DFT results

## hexagonal Sc4InAl (P-6m2)
MACE-MPA-0 (machine-learned potential) results
lowest optical phonon frequency at Γ (imaginary shown as negative): 82.28 cm⁻¹

## orthorhombic GeC (germanium carbide) (Iba2)
r2SCAN+rVV10+SOC results
mean atomic volume: 11.5 Å3/atom

## monoclinic BaAg2SnS2Se2 (C2), -2% biaxial strain in the (001) plane
HSE06 results
longest center-to-vertex distance in the Ag coordination polyhedron: 3.223 angstrom
out-of-plane strain ε⊥ for the (001) orientation: 1.654 %

## tetragonal Hf2Ge (I4/mcm), +0.5% uniaxial strain along [110]
r2SCAN+SOC results
DOS within ~0.2 eV of EF: 0.323 states/eV per atom
energy difference ΔE with respect to the unstrained lattice: 0.336 meV per atom
uniaxial stress (tension positive): 1.111 GPa

## cubic FeGa (Pm-3m)
mTASK results
DOS within ~0.2 eV of EF: 0.834 states/eV per atom
⟨vF⟩: 4.106 10⁵ m/s
spin polarization near the Fermi level: -78.97 %
largest local magnetic moment (spin contribution): 2.664 μ_B

## trigonal InGeO3 (P-31m)
MACE-MPA-0 (machine-learned potential) results
single-crystal elastic constant C44: 39.93 GPa
νH: 0.298
isotropic aggregate VP: 5.579 km s⁻¹
transverse elastic wave velocity in the polycrystal: 2.990 km s⁻¹
Debye temperature derived from elastic moduli: 401.6 K

## Cd5SSeTe3 (R3m)
DD-r2SCANH results
theoretical Eg: 1.30 eV

## trigonal VWSe3Te (P3m1)
r2SCAN+D3(BJ) results
remark: without LO-TO splitting
ω_max(Γ): 351 cm⁻¹